{"formula": "orthorhombic V2CrSi6", "sg": "C222", "case": "(100) in-plane biaxial strain of +3%", "xc": "DFT-PBEsol", "N(E) within ~0.2 eV of E_F [states/eV per atom]": 0.649, "E_strained − E_unstrained [meV atom⁻¹]": 30.36, "average in-plane stress (σ_xx + σ_yy)/2 (tensile > 0) [GPa]": 12.55}
{"formula": "rhombohedral ZnGd3O", "sg": "R-3m", "case": "constrained to the MgGd3O lattice", "xc": "DFT-r2SCAN", "net magnetic moment μ [μ_B/atom]": 0.00}
{"formula": "rhombohedral RbScSSe", "sg": "R3m", "case": "constrained to the KScSSe lattice", "xc": "DFT-HSE06", "elastic constant C33 [GPa]": 109.1, "elastic constant C44 [GPa]": 39.51, "Poisson's ratio from the Hill-averaged bulk and shear moduli": 0.262, "longitudinal sound speed in the polycrystalline material [km/s]": 5.083, "isotropic aggregate V_S [km/s]": 2.886, "Debye temperature from elastic constants [K]": 328.6}
{"formula": "orthorhombic Ti2Fe2Ir4CoNi3Ga4", "sg": "Fmm2", "xc": "PET-OMat-S (machine-learned potential)", "VRH shear modulus G [GPa]": 74.93, "polycrystalline Young's modulus (Hill) [GPa]": 196.9, "Poisson's ratio from the Hill-averaged bulk and shear moduli": 0.314, "longitudinal sound speed in the polycrystalline material [km/s]": 4.870, "isotropic aggregate V_S [km/s]": 2.537, "Debye temperature from elastic constants [K]": 356.9}
{"formula": "rhombohedral Cs2SnGeI6", "sg": "R3m", "case": "uniaxially strained by -2% along [11-20]", "xc": "DFT-PBEsol", "average Poisson strain [%]": 0.703}
{"formula": "tetragonal Al2S3 (aluminium sulfide)", "sg": "I41md", "case": "constrained to the Al2Se3 lattice", "xc": "TASK", "computed band gap [eV]": 4.67, "experiment": "unstrained Al2S3 (wurtzite): band gap = 4.1 eV (298 K)"}
{"formula": "tetragonal U2Pt2Sn", "sg": "P4/mbm", "case": "+4.5% shear deformation between [100] and [001]", "xc": "DFT-PBEsol", "N(E) within ~0.2 eV of E_F [states/eV per atom]": 2.681, "spin polarization near the Fermi level [%]": 74.82, "largest local magnetic moment (spin contribution) [Bohr magnetons]": 1.617, "E_strained − E_unstrained [meV atom⁻¹]": 5.192, "τ [GPa]": 1.781}
{"formula": "tetragonal PbLa2Nb2O9", "sg": "I4/mmm", "xc": "MACE-MPA-0 (machine-learned potential)", "lowest zone-center optical phonon frequency (negative if imaginary) [cm-1]": -130.2}